Simulation summary

r2SCAN+D3(BJ) gives Sn3S4Se2 (space group P3m1) a unit-cell edge length a of 3.715 angstrom, a lattice parameter c of 18.13 angstrom, a ρ of 4.922 g/cm3 and a mean nearest-neighbour (NN) spacing of 2.607 angstrom.

DFT (r2SCAN) gives tetragonal CaAl4 (space group I4/mmm) a unit-cell edge length a of 4.331 angstrom, a lattice parameter c of 11.20 angstrom, a ρ of 2.340 g/cm3 and a mean nearest-neighbour (NN) spacing of 2.742 angstrom. Experimentally, it has a = 4.36 Å (BaAl4 type). Experimentally, CaAl4 (phase not stated) has a density of 2.33 g/cm³ (X-ray density).